First-principles data

Crystal, System, Method, Remark, "Bond strength (BDE, 0 K) [eV]"
gas-phase dissociation CH2OMe → CH3OCH + H, parent molecule: methoxymethyl radical, CCSD(T)//ωB97X-D3(BJ), not checked against measurements, 3.39